DFT results

Calculations on Mn$_3$Co$_3$Sn$_2$ (Amm2) (biaxially strained by -2% in the (001) plane) with DFT (LDA) yield a density of states within about 0.2 eV of the Fermi energy of 1.376 states/eV per atom, an electron spin polarization in an energy window around E$_F$ of -24.95 % and a largest single-site spin moment (m$_{max}$) of 2.016 μ_B.